Simulation summary

* Mg<sub>5</sub>Au<sub>3</sub>Zn in P6<sub>3</sub>/mcm: r2SCAN meta-GGA gold 5d occupation number per atom 9.8, occupied Au 5d band center relative to the Fermi level -5.16 eV, zinc 3d occupation number per atom 10, occupied Zn 3d band center relative to the Fermi level -7.74 eV
* CuAuF5 in C2/c: r2SCAN+U+rVV10 copper 3d occupation number per atom 9.1, occupied Cu 3d band center relative to the valence band maximum -2.92 eV, gold 5d occupation number per atom 8.6, occupied Au 5d band center relative to the valence band maximum -2.78 eV, fluorine 2p occupation number per atom 5.6, occupied F 2p band center relative to the valence band maximum -3.03 eV
* La<sub>2</sub>Cu<sub>2</sub>Sn in Cmmm: r2SCAN meta-GGA lanthanum 5d occupation number per atom 2.3, occupied La 5d band center relative to the Fermi level -2.12 eV, lanthanum 4f occupation number per atom 0.2, occupied La 4f band center relative to the Fermi level -1.55 eV, copper 3d occupation number per atom 9.7, occupied Cu 3d band center relative to the Fermi level -3.22 eV
* HfTi<sub>4</sub>Bi in C2/m: r2SCAN meta-GGA hafnium 5d occupation number per atom 3.2, occupied Hf 5d band center relative to the Fermi level -1.53 eV, titanium 3d occupation number per atom 2.9, occupied Ti 3d band center relative to the Fermi level -1.25 eV, bismuth 6s occupation number per atom 1.6, occupied Bi 6s band center relative to the Fermi level -11.98 eV
* silicon diselenide in P2<sub>1</sub>/c: r2SCAN+rVV10 silicon 3p occupation number per atom 2.3, selenium 4p occupation number per atom 4.4, occupied Se 4p band center relative to the valence band maximum -2.32 eV
* La<sub>2</sub>Pt<sub>2</sub>Au<sub>3</sub> in C2/m: r2SCAN meta-GGA lanthanum 5d occupation number per atom 2.1, occupied La 5d band center relative to the Fermi level -3.16 eV, lanthanum 4f occupation number per atom 0.2, occupied La 4f band center relative to the Fermi level -2.65 eV, platinum 5d occupation number per atom 9.0, occupied Pt 5d band center relative to the Fermi level -3.25 eV
* RbHf<sub>2</sub>(PO<sub>4</sub>)<sub>3</sub> in R-3c: r2SCAN meta-GGA oxygen 2p occupation number per atom 5.0, occupied O 2p band center relative to the valence band maximum -2.68 eV
* KSrScSi2O7 in P21/c: r2SCAN meta-GGA potassium 3p occupation number per atom 6.0, occupied K 3p band center relative to the valence band maximum -11.42 eV, scandium 3d occupation number per atom 1.2, occupied Sc 3d band center relative to the valence band maximum -2.64 eV, silicon 3p occupation number per atom 0.9, occupied Si 3p band center relative to the valence band maximum -3.73 eV
* Ag<sub>6</sub>ZnIn in P4/mmm: r2SCAN meta-GGA indium 5p occupation number per atom 2.7, occupied In 5p band center relative to the Fermi level -3.31 eV
* La4GaBiN in Cmcm: r2SCAN+rVV10 lanthanum 5d occupation number per atom 1.9, occupied La 5d band center relative to the Fermi level -2.19 eV, lanthanum 4f occupation number per atom 0.2, occupied La 4f band center relative to the Fermi level -2.09 eV, gallium 4s occupation number per atom 1.2, occupied Ga 4s band center relative to the Fermi level -5.79 eV
* BiTiO<sub>3</sub>Cl in C2/m: r2SCAN+rVV10 bismuth 6s occupation number per atom 1.8, occupied Bi 6s band center relative to the valence band maximum -7.96 eV, bismuth 6p occupation number per atom 1.3, occupied Bi 6p band center relative to the valence band maximum -3.57 eV, titanium 3d occupation number per atom 1.9, occupied Ti 3d band center relative to the valence band maximum -3.40 eV
* Ti5Si2Bi2 in Cmce: r2SCAN meta-GGA titanium 3d occupation number per atom 3.0, occupied Ti 3d band center relative to the Fermi level -1.67 eV, silicon 3p occupation number per atom 3.1, occupied Si 3p band center relative to the Fermi level -3.41 eV, bismuth 6s occupation number per atom 1.7, occupied Bi 6s band center relative to the Fermi level -11.61 eV
* KCuZrTe<sub>2</sub>S in Cmcm: r2SCAN+rVV10 potassium 3p occupation number per atom 6.0, occupied K 3p band center relative to the Fermi level -14.58 eV, copper 3d occupation number per atom 9.7, occupied Cu 3d band center relative to the Fermi level -2.80 eV, zirconium 4d occupation number per atom 2.8, occupied Zr 4d band center relative to the Fermi level -3.37 eV
* Ag<sub>2</sub>PuF<sub>6</sub> in Immm: r2SCAN+U silver 4d occupation number per atom 10, occupied Ag 4d band center relative to the valence band maximum -0.65 eV, plutonium 6d occupation number per atom 1.1, occupied Pu 6d band center relative to the valence band maximum -5.21 eV, plutonium 5f occupation number per atom 4.6, occupied Pu 5f band center relative to the valence band maximum -2.33 eV
* C<sub>17</sub>H<sub>13</sub>NO<sub>4</sub>Ti in P2<sub>1</sub>: r2SCAN+rVV10 nitrogen 2p occupation number per atom 3.5, occupied N 2p band center relative to the valence band maximum -4.82 eV, hydrogen 1s occupation number per atom 0.7, occupied H 1s band center relative to the valence band maximum -5.73 eV, titanium 3d occupation number per atom 2.3, occupied Ti 3d band center relative to the valence band maximum -1.47 eV
* Rb<sub>2</sub>GeBr<sub>2</sub>F<sub>4</sub> in I4/mmm: r2SCAN+rVV10 bromine 4p occupation number per atom 5.5, occupied Br 4p band center relative to the valence band maximum -0.48 eV, fluorine 2p occupation number per atom 5.6, occupied F 2p band center relative to the valence band maximum -3.12 eV
* Ti<sub>5</sub>Rh<sub>4</sub>Ir in P4/mmm: r2SCAN meta-GGA titanium 3d occupation number per atom 2.8, occupied Ti 3d band center relative to the Fermi level -2.64 eV, rhodium 4d occupation number per atom 8.3, occupied Rh 4d band center relative to the Fermi level -3.41 eV, iridium 5d occupation number per atom 7.9, occupied Ir 5d band center relative to the Fermi level -3.85 eV
* LaZnIn<sub>3</sub> in I4mm: r2SCAN meta-GGA indium 5s occupation number per atom 1.1, occupied In 5s band center relative to the Fermi level -6.07 eV, indium 5p occupation number per atom 2.3, occupied In 5p band center relative to the Fermi level -3.30 eV
* Ba<sub>3</sub>In<sub>2</sub>Si<sub>4</sub> in C2/m: r2SCAN meta-GGA barium 5p occupation number per atom 5.9, occupied Ba 5p band center relative to the Fermi level -13.83 eV, indium 5s occupation number per atom 1.1, occupied In 5s band center relative to the Fermi level -6.13 eV, indium 5p occupation number per atom 2.2, occupied In 5p band center relative to the Fermi level -3.62 eV
* HI<sub>8</sub> in P-1: r2SCAN+rVV10 hydrogen 1s occupation number per atom 0.7, occupied H 1s band center relative to the Fermi level -5.84 eV, iodine 5p occupation number per atom 5.0, occupied I 5p band center relative to the Fermi level -2.26 eV
* C<sub>13</sub>H<sub>14</sub>ClN in P2<sub>1</sub>: r2SCAN+rVV10 chlorine 3p occupation number per atom 5.7, occupied Cl 3p band center relative to the valence band maximum -1.86 eV
* RaAuAmSe<sub>3</sub> in Cmcm: r2SCAN+rVV10 gold 5d occupation number per atom 9.6, occupied Au 5d band center relative to the Fermi level -4.01 eV, americium 6d occupation number per atom 2.1, americium 5f occupation number per atom 6.5, occupied Am 5f band center relative to the Fermi level -0.75 eV, selenium 4p occupation number per atom 4.8
* TiTa2VC4 in P2/m: r2SCAN meta-GGA titanium 3d occupation number per atom 2.7, occupied Ti 3d band center relative to the Fermi level -3.95 eV, tantalum 5d occupation number per atom 3.7, vanadium 3d occupation number per atom 3.7, occupied V 3d band center relative to the Fermi level -3.22 eV, carbon 2p occupation number per atom 3.4
* cerium thioborate in Pna2<sub>1</sub>: r2SCAN meta-GGA cerium 5d occupation number per atom 1.6, cerium 4f occupation number per atom 1.2, occupied Ce 4f band center relative to the valence band maximum -0.22 eV, boron 2p occupation number per atom 2.2, sulfur 3p occupation number per atom 4.5, occupied S 3p band center relative to the valence band maximum -3.27 eV
* Na4Y3SbTe8 in R-3m: r2SCAN+rVV10 yttrium 4d occupation number per atom 1.8, antimony 5s occupation number per atom 2.0, occupied Sb 5s band center relative to the valence band maximum -8.25 eV, antimony 5p occupation number per atom 2.5, tellurium 5s occupation number per atom 1.8, occupied Te 5s band center relative to the valence band maximum -10.23 eV
* Ac5Nb2O12 in C2/m: r2SCAN meta-GGA oxygen 2p occupation number per atom 4.7, occupied O 2p band center relative to the valence band maximum -3.91 eV
* Y<sub>2</sub>RhSi<sub>3</sub> in P6<sub>3</sub>/mmc: r2SCAN meta-GGA yttrium 4d occupation number per atom 2.1, occupied Y 4d band center relative to the Fermi level -2.68 eV, rhodium 4d occupation number per atom 8.5, occupied Rh 4d band center relative to the Fermi level -2.78 eV, silicon 3p occupation number per atom 2.9, occupied Si 3p band center relative to the Fermi level -3.50 eV
* TiNb<sub>2</sub>In in P4/mmm: r2SCAN meta-GGA indium 5p occupation number per atom 2.5, occupied In 5p band center relative to the Fermi level -2.57 eV
* KBaYB6O12 in R3: r2SCAN meta-GGA potassium 3p occupation number per atom 6.0, occupied K 3p band center relative to the valence band maximum -10.82 eV, barium 5p occupation number per atom 5.9, occupied Ba 5p band center relative to the valence band maximum -10.04 eV, yttrium 4d occupation number per atom 1.1, occupied Y 4d band center relative to the valence band maximum -2.50 eV
* Hf4FeCu in P4/mmm: r2SCAN meta-GGA hafnium 5d occupation number per atom 3.1, occupied Hf 5d band center relative to the Fermi level -1.69 eV, iron 3d occupation number per atom 6.9, occupied Fe 3d band center relative to the Fermi level -1.47 eV, copper 3d occupation number per atom 9.7, occupied Cu 3d band center relative to the Fermi level -3.44 eV
* Sr2(OH)2IBr in Cm: r2SCAN meta-GGA bromine 4p occupation number per atom 5.8, occupied Br 4p band center relative to the valence band maximum -1.18 eV
* MgSnF<sub>4</sub> in C2/c: r2SCAN meta-GGA tin 5s occupation number per atom 1.9, occupied Sn 5s band center relative to the valence band maximum -3.32 eV, tin 5p occupation number per atom 0.7, occupied Sn 5p band center relative to the valence band maximum -4.79 eV, fluorine 2p occupation number per atom 5.7, occupied F 2p band center relative to the valence band maximum -4.09 eV